| Formula | System | Method | Remark | ΔE$_{B}$(O 1s, initial state) with respect to the pristine-film O average [eV] | Change in the atom's initial-state O 1s binding energy on introducing the defect [eV] |
|---|---|---|---|---|---|
| am-InGaZnO$_{4}$ | O atom (bonded to 1 In and 3 Ga; 2.81 Å from the defect) at an O vacancy holding one H (charge +1; as H on metal; the missing O was bonded to 1 In, 1 Ga and 1 Zn; nearest metals Ga at 2.0 Å, In at 2.3 Å, Zn at 2.5 Å, Ga at 2.8 Å and Ga at 3.2 Å) | r2SCAN meta-GGA | not checked against measurements; a learned potential made the glass; without the cell's charged background, about 0.2 eV higher per unit of positive charge; with the core hole its sign may differ | 0.27 | 0.08 |